Computed values

| Formula | Case | Functional | Remark | Wavenumber of the lowest of three localised sulfur modes in a rigid host [1/cm] | S vibrational frequency (host atoms fixed, middle of three modes) [1/cm] | Highest of the three S vibrational frequencies with host atoms fixed [1/cm] |
|---|---|---|---|---|---|---|
| an extra S atom in amorphous MoN | in one cell, at the most stable site, with nearby atoms Mo 2.32, Mo 2.48, Mo 2.71, Mo 2.82 Å away | r2SCAN meta-GGA | a most stable site has a host atom moved to another place, and a lower one may have been missed; a learned potential made the glass | 186 | 209 | 353 |